clean RuAl(110) slab, surface Ru atom (bonded to 6 Al and 4 Ru, and to Si of the adsorbate; level with the adsorbate-free surface's top heavy atom) beside reacted SiI4 (split into ISi (on Ru) and 3 × I (on Ru)), adsorbate coverage of 1.00 per nm² | r²SCAN ΔSCF on r²SCAN+rVV10 geometries (remark: its lab check passed, but had no case like this; other products may be lower) | Ru 3d5/2 core-level shift with respect to the substrate line 0.16 eV | Ru 3d5/2 initial-state shift vs. the substrate line 0.06 eV | final-state contribution to the Ru 3d5/2 core-level shift relative to the substrate peak 0.10 eV